DFT results

[HSE06 hybrid DFT] monoclinic ZrO2 [P21/c], Ti on Zr's site, charge -1, spin 1/2, about C1 symmetry, nucleus: Ti with 7 O at 2.03 to 2.34 Å, part of the defect and with the most spin (remark: transition-metal guests' couplings missed their lab check; the orbital term is left out, and may be large): axial component of the ⁴⁷Ti hyperfine tensor, (A∥ − a_iso)/2 = 16.6 MHz